Computed values

At the G0W0@ωB97X-D3(BJ)//ωB97X-D3(BJ) level, gaseous YI (name: yttrium monoiodide) (remark: not checked against measurements) shows a binding energy of occupied level 1 counted down from the HOMO, degenerate levels counted once of 6.4 eV, a binding energy of occupied level 2 counted down from the HOMO, degenerate levels counted once of 9.9 eV, a binding energy of occupied level 3 counted down from the HOMO, degenerate levels counted once of 10.6 eV, a binding energy of occupied level 4 counted down from the HOMO, degenerate levels counted once of 20.4 eV and a binding energy of occupied level 5 counted down from the HOMO, degenerate levels counted once of 34.0 eV.
At the G0W0@ωB97X-D3(BJ)//ωB97X-D3(BJ) level, gaseous B(SH)3 (name: tris(sulfanyl)borane) shows a binding energy of occupied level 1 counted down from the HOMO, degenerate levels counted once of 9.9 eV, a binding energy of occupied level 2 counted down from the HOMO, degenerate levels counted once of 12.0 eV, a binding energy of occupied level 3 counted down from the HOMO, degenerate levels counted once of 12.1 eV, a binding energy of occupied level 4 counted down from the HOMO, degenerate levels counted once of 12.8 eV, a binding energy of occupied level 5 counted down from the HOMO, degenerate levels counted once of 15.3 eV and a binding energy of occupied level 6 counted down from the HOMO, degenerate levels counted once of 16.6 eV.
At the G0W0@ωB97X-D3(BJ)//ωB97X-D3(BJ) level, gaseous SiCl2(NCMe) (name: (acetonitrile)dichlorosilicon) shows a binding energy of occupied level 1 counted down from the HOMO, degenerate levels counted once of 8.4 eV, a binding energy of occupied level 2 counted down from the HOMO, degenerate levels counted once of 10.5 eV, a binding energy of occupied level 3 counted down from the HOMO, degenerate levels counted once of 11.0 eV, a binding energy of occupied level 4 counted down from the HOMO, degenerate levels counted once of 11.2 eV, a binding energy of occupied level 5 counted down from the HOMO, degenerate levels counted once of 11.8 eV and a binding energy of occupied level 6 counted down from the HOMO, degenerate levels counted once of 12.7 eV.
According to G0W0@ωB97X-D3(BJ)//ωB97X-D3(BJ), gaseous RhH2Cl (name: chlorodihydridorhodium) (remark: not checked against measurements; a species has a lower, rearranged form) has a binding energy of occupied level 1 counted down from the HOMO, degenerate levels counted once of 9.5 eV, a binding energy of occupied level 2 counted down from the HOMO, degenerate levels counted once of 9.6 eV, a binding energy of occupied level 3 counted down from the HOMO, degenerate levels counted once of 10.3 eV, a binding energy of occupied level 4 counted down from the HOMO, degenerate levels counted once of 12.0 eV, a binding energy of occupied level 5 counted down from the HOMO, degenerate levels counted once of 12.1 eV and a binding energy of occupied level 6 counted down from the HOMO, degenerate levels counted once of 12.6 eV.